GeSiTe3 (P-31m) / r2SCAN+rVV10 / one-dimensional rms displacement of Ge atoms at 0 K: 0.051 angstrom / one-dimensional rms displacement of Si atoms at 0 K: 0.052 angstrom / one-dimensional rms displacement of Te atoms at 0 K: 0.042 angstrom
Ca9Sn3N2 (calcium tin nitride) (P-3m1), at 600 K / r2SCAN (remark: metallic, and in good metals electrons carry most of the heat; the lattice part leaves out scattering by electrons, so may be too high) / phonon thermal conductivity (κph): 1.6 W/(m·K) / lattice thermal conductivity κ_pure of isotopically pure material: 1.6 W/(m·K) / lattice thermal conductivity of a polycrystal with 100 nm grains: 1.3 W/(m·K) / lattice component of thermal diffusivity: 1.0 mm²/s / CV per unit volume: 1.58 MJ/(m³ K) / specific-heat-weighted anharmonic phonon linewidth in percent of frequency: 5.4
Cu2Nb8O21 (C2/m) / r2SCAN / average linear thermal expansion coefficient at room temperature: 5.1 10⁻⁶/K / average linear CTE (300–1000 K): 6.3 10⁻⁶/K / fully quasi-harmonic thermal expansion coefficient at room temperature: 5.2 10⁻⁶/K / Gruneisen constant at room temperature: 1.18 / thermal pressure coefficient at room temperature: 3.3 MPa/K / zero-point volume expansion: 0.59 % of volume
KLiSi2O5 (P2_1), electron transport / HSE06+SOC / thermopower S with 1e+18 carriers/cm³ at 600 K: -495 uV/K / thermopower S with 1e+19 carriers/cm³ at 600 K: -300 uV/K / thermopower S with 1e+20 carriers/cm³ at 600 K: -125 uV/K